Formula  Symmetry  System  Functional  Remark  Result
diffusion of the Ge interstitial or interstitialcy along the Σ5 (210)[001] symmetric tilt grain boundary in diamond-cubic Si  -  charge 0  DD-PBE0  not checked against measurements  energy change on moving the defect from bulk silicon to its segregation site (negative if trapped) -1.37 eV
B(OEt)3 adsorbed on α-cristobalite SiO2(101) with 4.9 single silanols per nm²  -  coverage 0.61 per nm², intact  r2SCAN+rVV10  -  sum of the net atomic Bader charges over the adsorbate 0.07 e; adsorption-induced vacuum level shift -0.70 eV
W (wolfram)  Im-3m  freestanding [111]-oriented nanowire, 0.61 nm in diameter,, 5 atoms per repeat  RPBE on rescaled r2SCAN geometries  this method missed its lab check on elements' work functions  workfunction ϕ 4.18 eV
nitrogen-on-oxygen substitutional defect in amorphous indium-gallium-zinc oxide (In:Ga:Zn molar ratio of 1:4:1)  -  at an O site originally bonded to Ga at 1.85 Å, Ga at 1.91 Å, Ga at 2.01 Å  DD-PBE0  a learned potential made the glass; not checked against measurements, and a related check on crystals missed; one site in one model  E$_{c}$ − ε(+1/-1) 1.08 eV; ε(+1/-1) − E$_{v}$ 2.75 eV
wurtzite ZnO  P63mc  Al on Zn's site next to a vacancy of Zn, charge +1, spin 1, about Cs symmetry, nucleus: O with 3 Zn at 2.00 to 2.01 Å, with the most spin, mean of 2 alike  r2SCAN on HSE06 geometries  in a test radical the isotropic part was over 25% off the all-electron value  ¹⁷O hyperfine coupling (A$_{xx}$ + A$_{yy}$ + A$_{zz}$)/3 -35.0 MHz; uniaxial hyperfine constant b of the oxygen-17 nucleus (A∥ = a + 2b) -41.7 MHz
TiAl$_{3}$ (titanium trialuminide)  I4/mmm  B at an interstitial site, most stable site, B taken from α-rhombohedral B  RPBE on rescaled r2SCAN geometries  not checked against measurements  solution energy without ZPE correction 0.91 eV
adlayer of TiCp on Si-terminated C49-TiSi2(021) (axes a < c < b)  -  1.36 nm² cell  rev-vdW-DF2  at best metastable in rev-vdW-DF2; a forced packing, past saturation  surface work function at 5.2 adsorbates/nm² 3.56 eV; mean atoms-in-molecules (Bader) net charge per adsorbate at 5.2 per square nanometre 0.47 e
perovskite (SrTiO$_{3}$)_4 containing 1 substitutional Zn at Sr positions  -  stress-free, space group Pm, pseudocubic axes a ≤ b ≤ c, single domain at 0 K and fixed strain  LDA  the same calculation in r2SCAN+rVV10 missed its lab check; the cell is polar, so this may be a frozen ferroelectric's response; omits the quantum motion that keeps real SrTiO3 non-polar  secant permittivity along b between ±1 MV/cm 80.5; electric-field-induced polarisation in the b direction under 1 MV/cm 7.04 μC cm⁻²; W$_{st}$ (1 MV/cm, E ∥ b) 3.38 J/cm³
InGaZnO$_{4}$ (indium gallium zinc oxide)  P2/m  native O interstitial adjacent to a native O interstitial, with its cations ordered, in its lowest form at each charge  HSE06  the pair may not be bound; not checked against measurements  relaxation volume for q = +2, E$_{F}$ at the VBM 26.1 Å^3; V$_{rel}$ (q = +2, E$_{F}$ = CBM) 33.5 Å^3; gradient of formation energy against tensile biaxial strain, (001) plane, charge +2, p-type limit (E$_{F}$ at VBM) -138 meV/%; strain sensitivity of the charged-state formation energy at the VBM, q = +2, uniaxial tensile stress along [100], signed per unit tensile strain -20 meV/%
the 180° domain wall on (010) in polar orthorhombic (Pca21) Hf0.821Ti0.179O2  -  with the tetragonal pattern reversed and the polar layers in register, which is locally Pbca, one random arrangement of 168 sites  HSE06 on r2SCAN+rVV10 geometries  not checked against measurements  DW energy 17 mJ/m²; mean barrier for the wall to move one step, held flat (with oxygen crossing the cation plane) 268 mJ/m²
hexagonal ZnO (P63mc) in which Zr substitutes for 1.39% of the Zn (dopant concentration 5.9×10²⁰ cm⁻³)  -  periodic array of neutral dopants, at the undoped r2SCAN lattice, no spin-orbit coupling  LAK on r2SCAN geometries  not checked against measurements  ε$_{F}$ − ε$_{c}$ for the undoped host with a jellium background at matched electron concentration 1.185 eV
Pt/GaSe monolayer with one upper-face Se monovacancy (one Pt atom, no substrate)  -  at the transition state for passing through  r2SCAN+rVV10  the path crosses beside the opening  height relative to the layer mid-plane (negative below) -1.40 Å; Bader effective charge of Pt, positive for electron loss -0.50 e; site-projected moment of Pt (Hirshfeld scheme) 0.00 μ_B; N↑ − N↓ 0 μ_B; r$_{min}$(Pt–Ga) 2.39 Å; r$_{min}$(Pt–Se) 2.52 Å
gas-phase electron-impact dissociative ionization e + Pt(CO)$_{2}$(PF$_{3}$) → Pt(CO)$_{2}$⁺ + PF$_{3}$ + 2e  -  -  ωB97M-V//ωB97X-D3(BJ)  not checked against measurements; far from the other functionals  0 K thermochemical threshold energy 9.76 eV
free-standing (011) slab of polar orthorhombic (Pca21) ZrO$_{2}$ with 8 cation layers  -  polar axis c, at +3% biaxial strain, with 1 × (OH⁻ added on the positive face and H⁺ added on the negative face) per 40 Å² cell  PBEsol on r2SCAN+rVV10 geometries  not checked against measurements  energy of the bulk counterpart under the same strain above the strain-free bulk P21/c phase 121.8 meV per cation
hydroxylated bixbyite In2O3(111), with 3.4 bridging OH per nm²  -  Cl atom (in Cl3Hf; bonded to Hf; one of 3 alike) of the adsorbed product of the step O-H* + HfCl4 → O-HfCl3* + HCl, coverage 0.56 per nm²  r2SCAN ΔSCF on r2SCAN+rVV10 geometries  its lab check passed, but had no case like this; the product may have lower forms  E$_{B}$(Cl 2p3/2) (adsorbate-free surface E$_{vac}$ = 0, calibrated to one experimental line) 203.11 eV
excess In atom in non-crystalline Si$_{3}$N$_{4}$  -  charge +1, mean over cells' lowest sites  r2SCAN  this method missed its lab check; a learned potential made the glass; the guest binds to a flaw of the glass in some cells  shortest In–X distance (X = any atom) 2.30 Å
amorphous In-Ga-Zn oxide (In:Ga:Zn = 3:1:2)  -  Zn atom (bonded to 5 O; 2.47 Å from the defect) at an O vacancy holding two H (charge 0; as two H on metals; the missing O was bonded to 2 In and 1 Ga; nearest metals In at 1.8 Å, Ga at 2.1 Å, In at 2.4 Å, Ga at 3.1 Å and Zn at 3.4 Å)  r2SCAN  such values missed their lab check; a learned potential made the glass; includes a lasting rearrangement of the glass  ⁶⁷Zn quadrupole coupling C_Q (eQV_zz/h) -29.7 MHz; quadrupolar asymmetry 0.48
V_O in a-Ga-Zn-O (Ga:Zn = 1:5)  -  150-atom sample no. 5, Fermi level at the conduction band minimum, against ½O2  HISS  a learned potential made the glass; not checked against measurements  E$_{f}$ at the most stable site (q = +2) 4.13 eV; E$_{f}$ at the most stable site (q = 0) 3.15 eV
2H-tungsten disulphide  P6$_{3}$/mmc  Cl at an interstitial site  DD-RSH-CAM  a lower state may be missing; this method missed its lab check  max. stable charge state q 1 e; lowest stable charge state -1 e
SrMg  Pm-3m  r2SCAN structure  LAK + Boltzmann transport with a constant mean free path  not checked against measurements  transverse orbital magnetoresistance Δρ/ρ at Bλ = 100 T nm (averaged over three axes) 1.8 %; transverse orbital magnetoresistance Δρ/ρ at Bλ = 1000 T nm (averaged over three axes) 33 %; longitudinal orbital MR (three-axis average, field × mean free path = 100 T nm) 0.38 %; longitudinal orbital MR (three-axis average, field × mean free path = 1000 T nm) 5.7 %
gaseous SnCl3I  -  name: trichloroiodotin  ωB97M-V without VV10//ωB97X-D3(BJ)  -  dipole moment 1.42 D
gaseous Ru(C2H4)(CO)⁺  -  doublet, cation of: carbonyl(ethylene)ruthenium  ωB97X-D3(BJ)  -  energy of zero-point vibrations 1.718 eV
the reaction SiH3Cl* → SiH3* + Cl* on Si-terminated hexagonal MoSi2(10-11)  -  -  r2SCAN+rVV10//rev-vdW-DF2  not checked against measurements  Δ$_{r}$E for separately adsorbed species -1.25 eV
β-Ga2O3  C2/m  Cl on O's site next to N on O's site, in its lowest form at each charge  r2SCAN  the pair may not be bound; not checked against measurements  lowest principal value of the elastic dipole tensor for q = +2, E$_{F}$ = E$_{VBM}$ (positive = expansive) 10.3 eV; intermediate principal value of the elastic dipole tensor (positive = expansive) for charge state +2, Fermi level at the VBM 18.3 eV; highest principal component of the elastic dipole tensor, P$_{max}$ (charge state +2, Fermi level at the valence band maximum, positive for expansion of the host) 18.8 eV